With SevenNet-l3i5 (machine-learned potential), we obtain for a sheet of TiTaS2Te2 (-2% biaxial strain in its plane) an energy relative to the unstrained cell of 5.971 meV/atom and a mean in-plane stress, positive in tension of -1.377 N/m. Calculations on ZrCo6Ge3Si3 (P-6m2) (+0.8% biaxial strain in the (0001) plane) with GGA-PBEsol yield an energy relative to the unstrained cell of 1.743 meV/atom and a mean in-plane stress, positive in tension of 2.954 GPa. Calculations on Zr₂CSn MAX phase ((0001) plane strained biaxially by +0.75%) with PET-OMat-S (machine-learned potential) yield an energy relative to the unstrained cell of 1.578 meV/atom and a mean in-plane stress, positive in tension of 1.833 GPa. Calculations on In₂Au (R3m) (uniaxial [0001] strain of +0.75%) with PET-OMAD-S (machine-learned potential) yield an energy relative to the unstrained cell of 0.237 meV/atom and a uniaxial stress, positive in tension of 0.440 GPa. Calculations on AlScN₂ (Cm) (under uniaxial strain of +3% in the [001] direction, other dimensions fixed) with GGA-PBE yield an energy relative to the unstrained cell of 4.972 meV/atom and a uniaxial stress, positive in tension of 4.565 GPa. Calculations on AgCuCd (Imma) (-0.75% uniaxial strain along [001]) with PET-OMat-S (machine-learned potential) yield an energy relative to the unstrained cell of 0.106 meV/atom and a uniaxial stress, positive in tension of -0.268 GPa. With SevenNet-l3i5 (machine-learned potential), we obtain for NbTaNa₂O₆ (R3) (uniaxial [0001] strain of -0.75%) an energy relative to the unstrained cell of 0.323 meV/atom and a uniaxial stress, positive in tension of -1.111 GPa. With SCAN, we obtain for hexagonal-diamond Ge (P63/mmc) (-2.4% biaxial strain in the (10-10) plane) an energy relative to the unstrained cell of 14.40 meV/atom and a mean in-plane stress, positive in tension of -4.492 GPa. With GGA-PBE, we obtain for wurtzite MgTe (+2.4% (11-20) biaxial strain, out-of-plane dimension fixed) an energy relative to the unstrained cell of 9.038 meV/atom and a mean in-plane stress, positive in tension of 1.693 GPa. Calculations on MgSnAs2 (R3m) (+1.5% uniaxial strain along [0001]) with GGA-PBEsol yield an energy relative to the unstrained cell of 1.263 meV/atom and a uniaxial stress, positive in tension of 0.880 GPa. With GGA-PBEsol, we obtain for WMoO₆ (P4mm) (under uniaxial strain of +3% in the [100] direction, other dimensions fixed) an energy relative to the unstrained cell of 11.54 meV/atom and a uniaxial stress, positive in tension of 9.104 GPa. Calculations on NiRbCl₃ (P6₃/mmc) ((0001) plane strained biaxially by -2.25%) with SevenNet-l3i5 (machine-learned potential) yield an energy relative to the unstrained cell of 3.720 meV/atom and a mean in-plane stress, positive in tension of -1.084 GPa.